{"formula": "ScTi2Cu2P4", "sg": "P-3m1", "case": "no spin", "xc": "DFT (r2SCAN)", "density [g/cm³]": 4.60, "cohesive energy [eV/atom]": 4.82, "states at Fermi level [per eV per atom]": 0.37}
{"formula": "Y2CBr2", "sg": "P-3m1", "xc": "r2SCAN+rVV10", "density [g/cm³]": 4.90, "energy above competing phases [meV/atom]": -31, "cohesive energy [eV/atom]": 5.43}
{"formula": "dicobalt phosphide (Co2P)", "sg": "Amm2", "xc": "r2SCAN+rVV10", "density [g/cm³]": 7.81, "energy above competing phases [meV/atom]": 57, "cohesive energy [eV/atom]": 4.92, "states at Fermi level [per eV per atom]": 0.55, "experiment": "Co2P (Pnma): density = 7.55 g/cm³ (theoretical density)"}
{"formula": "ThCuAsO", "sg": "P4/nmm", "xc": "r2SCAN+rVV10", "density [g/cm³]": 9.77, "energy above competing phases [meV/atom]": -69, "cohesive energy [eV/atom]": 6.24, "states at Fermi level [per eV per atom]": 0.03}
{"formula": "NASICON-type LZP", "sg": "R-3c", "xc": "DFT (r2SCAN)", "density [g/cm³]": 3.18, "energy above competing phases [meV/atom]": 18, "cohesive energy [eV/atom]": 6.11, "experiment": "LiZr2(PO4)3 (phase not stated): density = 3.14 g/cm³ (single crystal, directly measured density)"}
{"formula": "K2NbO3F", "sg": "I4mm", "xc": "DFT (r2SCAN)", "density [g/cm³]": 3.69, "energy above competing phases [meV/atom]": -4, "cohesive energy [eV/atom]": 5.33}
{"formula": "YbHgSn", "sg": "P63mc", "xc": "DFT (r2SCAN)", "density [g/cm³]": 10.60, "energy above competing phases [meV/atom]": -41, "cohesive energy [eV/atom]": 2.50, "states at Fermi level [per eV per atom]": 0.23}
{"formula": "PbMg(CO3)2", "sg": "R-3c", "xc": "DFT (r2SCAN)", "density [g/cm³]": 5.01, "cohesive energy [eV/atom]": 5.53}
{"formula": "MoSI", "sg": "P-1", "xc": "r2SCAN+rVV10", "density [g/cm³]": 5.97, "energy above competing phases [meV/atom]": 146, "cohesive energy [eV/atom]": 4.10}
{"formula": "CoReO4Br", "sg": "P63mc", "xc": "DFT (r2SCAN)", "density [g/cm³]": 4.35, "energy above competing phases [meV/atom]": 40, "cohesive energy [eV/atom]": 4.98}
{"formula": "La6Pd7Bi6", "sg": "Cm", "xc": "DFT (r2SCAN)", "density [g/cm³]": 9.31, "energy above competing phases [meV/atom]": 38, "cohesive energy [eV/atom]": 4.49}
{"formula": "Na7AsTe2", "sg": "I4/mmm", "xc": "DFT (r2SCAN)", "density [g/cm³]": 2.90, "energy above competing phases [meV/atom]": 41, "cohesive energy [eV/atom]": 2.35}
{"formula": "CeHfGeH", "sg": "P4/nmm", "xc": "DFT (PBE)", "density [g/cm³]": 8.98, "energy above competing phases [meV/atom]": 11, "cohesive energy [eV/atom]": 4.81, "states at Fermi level [per eV per atom]": 1.76}
{"formula": "WTe2Cl4", "sg": "Cm", "case": "no spin", "xc": "r2SCAN+D4", "density [g/cm³]": 4.70, "states at Fermi level [per eV per atom]": 0.614}
{"formula": "LaBiO2Te", "sg": "I4mm", "xc": "r2SCAN+D4", "density [g/cm³]": 8.00, "energy above competing phases [meV/atom]": 42}
{"formula": "Eu3PbO", "sg": "Pm-3m", "xc": "DFT (r2SCAN)", "density [g/cm³]": 8.85, "energy above competing phases [meV/atom]": -72, "cohesive energy [eV/atom]": 4.14, "states at Fermi level [per eV per atom]": 0.40}
{"formula": "TlI-type thallium monobromide", "xc": "vdW-DF-cx", "density [g/cm³]": 7.27, "energy above competing phases [meV/atom]": 10, "experiment": "TlBr (Pm-3m): density = 7.54 g/cm³ (single crystal, 240 K)"}
{"formula": "bismuth(III) nitride (BiN)", "sg": "P4/nmm", "xc": "r2SCAN+D4", "density [g/cm³]": 9.43, "states at Fermi level [per eV per atom]": 0.096}
{"formula": "LuRuO4", "sg": "C2/c", "xc": "DFT (r2SCAN)", "density [g/cm³]": 8.26, "energy above competing phases [meV/atom]": 136, "cohesive energy [eV/atom]": 5.80}
{"formula": "SiB2P2", "sg": "P1", "case": "no spin", "xc": "DFT (r2SCAN)", "density [g/cm³]": 2.84, "cohesive energy [eV/atom]": 5.05}
{"formula": "LiCoBe4", "sg": "F-43m", "case": "no spin", "xc": "DFT (r2SCAN)", "density [g/cm³]": 3.22, "cohesive energy [eV/atom]": 3.56, "states at Fermi level [per eV per atom]": 0.732}
{"formula": "CaMnAsF", "sg": "P4/nmm", "xc": "DFT (r2SCAN)", "density [g/cm³]": 4.50, "energy above competing phases [meV/atom]": -11, "cohesive energy [eV/atom]": 4.44}
{"formula": "CoNiB2", "sg": "I41md", "xc": "DFT (PBE)", "density [g/cm³]": 7.27, "cohesive energy [eV/atom]": 5.88, "states at Fermi level [per eV per atom]": 0.31}
{"formula": "trigonal iridium ditelluride", "case": "no spin", "xc": "DFT (r2SCAN)", "density [g/cm³]": 9.88, "cohesive energy [eV/atom]": 4.20, "states at Fermi level [per eV per atom]": 0.60, "experiment": "IrTe2 (P-3m1): density = 10.3 g/cm³ (X-ray density)"}